Simulation summary

We ran DFT-PBEsol on Co diffusion along the (10-12)[1-210] symmetric tilt grain boundary in hcp Ru (remark: the same calculation in r2SCAN missed its lab check) and found that its total activation energy for diffusion along [1-210] is 4.06 eV and its total activation energy for diffusion along [10-1-1] is 4.41 eV.
We ran RPBE on S diffusion along the coherent interface of Ir(111) with Ru(0001) (heterointerface cell of 1:1 surface cells at 0°, Ru lattice strained to fit by 0.5% and 0.5%) (remark: the same calculation in r2SCAN missed its lab check; an idealized interface) and found that its total activation energy for diffusion along [-101] is 2.68 eV, its total activation energy for diffusion along [1-21] is 2.68 eV, its activation energy in the easiest direction minus the bulk value is 0.06 eV and its Q_gb,min − Q_bulk + E_seg is -0.18 eV.
We ran DFT (r2SCAN) on Cu diffusion in bulk fcc Au (remark: this method missed its lab check) and found that its E_a (diffusion, incl. any defect formation) is 0.94 eV.
When Au diffusion in bulk Rh is calculated with DFT-PBEsol (remark: the same calculation in r2SCAN missed its lab check), the E_a (diffusion, incl. any defect formation) is 3.81 eV.
We ran DFT (r2SCAN) on grain boundary diffusion of Sb along the Σ5 (210)[001] symmetric tilt grain boundary in fcc Ir (remark: this method missed its lab check) and found that its total activation energy for diffusion along [001] is 2.50 eV, its total activation energy for diffusion along [1-20] is 2.85 eV, its activation energy in the easiest direction minus the bulk value is -1.26 eV and its Q_gb,min − Q_bulk + E_seg is -2.50 eV.
When Ru diffusion along the coincidence interface of Cu(111) with two sheets of graphene (coincidence lattice of 12:13 surface meshes, azimuthal rotation 16.1°, graphene strained by -1.5% and -1.5%) is calculated with rev-vdW-DF2 (remark: the same calculation in r2SCAN missed its lab check; an idealized interface), the total activation energy for diffusion along [-101] is 1.87 eV, the total activation energy for diffusion along [1-21] is 1.87 eV, the activation energy in the easiest direction minus the bulk value is -0.47 eV and the Q_gb,min − Q_bulk + E_seg is -0.33 eV.
We ran DFT-PBEsol on O diffusion in bulk hcp Ti (remark: the same calculation in r2SCAN missed its lab check) and found that its E_a (diffusion, incl. any defect formation) is 2.20 eV.
We ran RPBE on C diffusion along the Σ3 (111)[1-10] symmetric tilt grain boundary in fcc Cu (remark: the same calculation in r2SCAN missed its lab check) and found that its total activation energy for diffusion along [1-10] is 0.90 eV, its total activation energy for diffusion along [11-2] is 0.90 eV, its activation energy in the easiest direction minus the bulk value is -0.16 eV and its Q_gb,min − Q_bulk + E_seg is -0.19 eV.
We ran DFT (r2SCAN) on O diffusion along the Σ11 (113)[1-10] symmetric tilt grain boundary in bcc Mo (remark: this method missed its lab check) and found that its total activation energy for diffusion along [1-10] is 0.66 eV and its total activation energy for diffusion along [33-2] is 2.78 eV.
When Ru diffusion along the coincidence interface of Rh(111) with β-Si3N4(0001) (25:3 heterointerface supercell, azimuthal angle 30°, misfit strain of 2% and 2% accommodated in Si3N4) is calculated with DFT-PBEsol (remark: the same calculation in r2SCAN missed its lab check; an idealized interface), the total activation energy for diffusion along [-101] is 3.35 eV and the total activation energy for diffusion along [1-21] is 3.35 eV.
When Al diffusion along the coincidence interface of Cu(111) with Ta-terminated trigonal Ta2N(0001) (13:9 heterointerface supercell, azimuthal angle 13.9°, misfit strain of -1.2% and -1.2% accommodated in Ta2N) is calculated with DFT-PBEsol (remark: the same calculation in r2SCAN missed its lab check; an idealized interface), the total activation energy for diffusion along [-101] is 1.61 eV, the total activation energy for diffusion along [1-21] is 1.61 eV, the activation energy in the easiest direction minus the bulk value is -0.37 eV and the Q_gb,min − Q_bulk + E_seg is -0.47 eV.